Calculated properties

| compound | case | functional | remark | result | observed |
|---|---|---|---|---|---|
| cubic AlP (100) on top of tetragonal Pb₂ZrTiO₆ (100) [perovskite (110)] | - | r2SCAN+rVV10 with HSE06 band edges | - | valence band offset Ev(AlP) − Ev(Pb₂ZrTiO₆) 1.27 eV | - |
| trigonal GeO₂ (101̄0) with a rhombohedral ZnSnF₆ (011̄2) overlayer | - | r2SCAN+rVV10 | - | shortest distance across the interface 1.75 angstrom | - |
| largely disordered Cu₃Nb gate on ZrO₂, with 7 interfacial O atoms per nm² | - | r2SCAN with HSE06 band edges | a learned potential made the glass; doubtful | Schottky barrier Φp 3.668 eV | - |
| film of tetragonal MnIr (110) on rhombohedral InSe (0001) | - | r2SCAN+rVV10 with HSE06 band edges | this method failed a lab check: a barrier's change between two metals on one substrate | Schottky barrier Φn 0.10 eV; Schottky barrier Φp 1.03 eV | - |
| orthorhombic InI (010) on top of trigonal La₂O₂S (0001) | - | r2SCAN+rVV10 with HSE06 band edges | - | valence band offset Ev(InI) − Ev(La₂O₂S) 1.36 eV; conduction band offset Ec(InI) − Ec(La₂O₂S) -1.30 eV | - |
| cubic Co₂MnSi (110) with a monoclinic Pt₅Se₄ (001) overlayer | - | r2SCAN+rVV10 | - | W_sep 2.00 J/m^2; shortest distance across the interface 2.45 angstrom; Φ(Pt₅Se₄) − Φ(Co₂MnSi) 0.66 eV | - |
| wurtz-stannite Cu₂CdSiS₄ (010) on top of wurtz-stannite Cu₂MgSiS₄ (010) | - | r2SCAN+rVV10 with HSE06 band edges | - | valence band offset Ev(Cu₂CdSiS₄) − Ev(Cu₂MgSiS₄) 0.04 eV; conduction band offset Ec(Cu₂CdSiS₄) − Ec(Cu₂MgSiS₄) -0.71 eV | - |
| cubic CuBr (110) on top of tetragonal ZnSiAs₂ (110) | - | HSE06 | this method missed its lab check | valence band offset Ev(CuBr) − Ev(ZnSiAs₂) -0.33 eV; conduction band offset Ec(CuBr) − Ec(ZnSiAs₂) 0.15 eV | - |
| PtPb₄/O-terminated diamond (001) Schottky junction | - | r2SCAN | - | interfacial energy -1.77 J/m^2 | - |
| crystalline Ta₃NbC₄ gate on HfO₂, with 7 interfacial O atoms per nm² | - | r2SCAN | a learned potential made the glass | vacuum WF of the gate electrode with the dielectric removed 5.440 eV | - |
| film of tetragonal Ni₃P (100) on tetragonal GeO₂ (100) | - | r2SCAN+rVV10 with HSE06 band edges | this method failed a lab check: a barrier's change between two metals on one substrate | Schottky barrier Φn -0.04 eV; Schottky barrier Φp 3.79 eV | - |
| crystalline AlTi gate on Al₂O₃, with 2 interfacial O atoms per nm² | - | r2SCAN | a learned potential made the glass; this method failed its lab check | effective work function (EWF) 3.639 eV | - |
| junction between GaAs and Al₀.₁₈₇₅Ga₀.₈₁₂₅As₀.₇₅P₀.₂₅ on GaAs(001) | - | HSE06 + SOC | - | conduction band offset Ec(Al₀.₁₈₇₅Ga₀.₈₁₂₅As₀.₇₅P₀.₂₅) − Ec(GaAs) 0.249 eV; valence band offset Ev(GaAs) − Ev(Al₀.₁₈₇₅Ga₀.₈₁₂₅As₀.₇₅P₀.₂₅) 0.179 eV; calculated Eg(GaAs) 1.304 eV; calculated Eg(Al₀.₁₈₇₅Ga₀.₈₁₂₅As₀.₇₅P₀.₂₅) 1.731 eV | - |
| cubic InP (110) on top of cubic CdS (110) | - | r2SCAN+rVV10 | - | valence band offset Ev(InP) − Ev(CdS) 0.76 eV | the interface of InP with CdS: valence band offset 0.77 eV (in size, (100) face, crystalline CdS on InP(100), photoemission) |
| monoclinic InTaO₄ (110) with a cubic LaZn (110) overlayer | - | r2SCAN+rVV10 | this method failed a lab check: work of separation | W_sep 2.82 J/m^2 | - |
| fluorite CaF₂ (110) with a cubic Rb₂O (110) overlayer | - | r2SCAN+rVV10 | - | W_sep 0.86 J/m^2; shortest distance across the interface 2.15 angstrom; interfacial dipole shift -0.62 eV | - |
| junction between LaSc0.75Al0.25O3 and Ag0.5K0.5TaO3 on LaSc0.75Al0.25O3(001) | - | a dielectric-dependent hybrid + SOC | - | valence band offset Ev(LaAl₀.₂₅Sc₀.₇₅O₃) − Ev(K₀.₅Ag₀.₅TaO₃) -0.255 eV; calculated Eg(LaAl₀.₂₅Sc₀.₇₅O₃) 6.285 eV; calculated Eg(K₀.₅Ag₀.₅TaO₃) 3.577 eV | - |
| SiO₂(amorphous)/HfO₂(largely crystalline) with a layer of AcO_x containing 3.6×10¹⁴ cations/cm² | - | r2SCAN | a learned potential made the glass; this method failed its lab check | Vt shift -0.321 V; change in thickness on adding the layer 1.689 angstrom; energy per cation relative to the crystalline oxide -0.985 eV | - |
| substitutional In on the Ge/Si site at the C49-TiSi₂(010)/Si₀.₅Ge₀.₅(001) interface | 1.62 x 10^14 cm^-2 | r2SCAN | a nearly equal site gives another shift; an idealized interface; this method failed its lab check | ΔE (substituting for Si in bulk Si₀.₅Ge₀.₅, relative to the main interface site) 0.96 eV; ΔE (substituting for Ge in bulk Si₀.₅Ge₀.₅, relative to the main interface site) 1.03 eV; ΔE (replacing Si in Si₀.₅Ge₀.₅ atomic layer 6, with respect to the main interface site) 0.91 eV; E(Si site, Si₀.₅Ge₀.₅ atomic layer 3) − E(main interface site) 0.56 eV; energy with respect to the main interfacial site when replacing germanium in the first atomic layer of Si₀.₅Ge₀.₅ 0.00 eV; energy with respect to the main interfacial site when replacing silicon in the first atomic layer of Si₀.₅Ge₀.₅ 0.00 eV | - |
| amorphous Si0.7Ge0.3O2 on GaN | - | r2SCAN with hybrid band edges | a learned potential made the glass | valence band offset Ev(GaN) − Ev(Si₀.₇Ge₀.₃O₂) 2.777 eV | - |
| hexagonal BN (0001) with a hexagonal AlN (101̄0) overlayer | - | r2SCAN+rVV10 | - | W_sep 0.37 J/m^2; shortest distance across the interface 1.70 angstrom; interfacial dipole shift 0.26 eV | - |
| fergusonite GdNbO₄ (110) on top of cubic CdTe (110) | - | r2SCAN+rVV10 with HSE06 band edges | 4f levels left out | valence band offset Ev(GdNbO₄) − Ev(CdTe) -1.90 eV; conduction band offset Ec(GdNbO₄) − Ec(CdTe) 2.00 eV | - |
| V₂AlC/diamond (001) Schottky junction | - | r2SCAN | - | interfacial energy 2.68 J/m^2 | - |
| Ir3Y on amorphous HfSiO4 | - | r2SCAN | a learned potential made the glass | vacuum WF of the gate electrode with the dielectric removed 2.843 eV; unrelaxed work of separation 1.582 J/m^2 | - |
| IrSn₂/ZnO (0001) Schottky junction | - | r2SCAN with HSE06 band edges | this method failed its lab check | Schottky barrier Φn -0.59 eV; Schottky barrier Φp 3.09 eV | - |
| junction between CaSnO₃ and KTaO₃ on CaSnO₃(001) | - | a dielectric-dependent hybrid + SOC | this method failed a lab check: barrier for electrons | conduction band offset Ec(KTaO₃) − Ec(CaSnO₃) -0.591 eV | - |
| cubic YPt₃ (110) with a monoclinic Ta₂Te₃ (201̄) overlayer | - | r2SCAN+rVV10 | - | W_sep 1.67 J/m^2; shortest distance across the interface 2.44 angstrom; Φ(Ta₂Te₃) − Φ(YPt₃) -0.07 eV | - |
| junction between Ga₀.₈₁₂₅Al₀.₁₈₇₅N and Ga₀.₈₇₅In₀.₁₂₅N on GaN(0001) | - | HSE06 + SOC | this method failed a lab check: barrier for holes | valence band offset Ev(Al₀.₁₈₇₅Ga₀.₈₁₂₅N) − Ev(In₀.₁₂₅Ga₀.₈₇₅N) -0.279 eV | - |
| tetragonal AgYTe₂ (100) with an orthorhombic Ag₂SiO₃ (001) overlayer | - | r2SCAN+rVV10 | - | W_sep 1.95 J/m^2; shortest distance across the interface 2.11 angstrom; interfacial dipole shift 0.00 eV | - |
| cubic SiC₂N₄ (100) with a tetragonal Sr₂Nb₅O₉ (001) overlayer | - | r2SCAN+rVV10 | - | shortest distance across the interface 2.48 angstrom | - |
| Pt3Sn(111) on ZnO(11−20) (wurtzite structure) | - | r2SCAN+rVV10 with HSE06 band edges | - | Schottky barrier Φn 0.40 eV | - |
| InNi gate on Al₂O₃ | - | r2SCAN | a learned potential made the glass; this method failed a lab check: effective work function on HfO₂ | effective work function (EWF) 3.985 eV | - |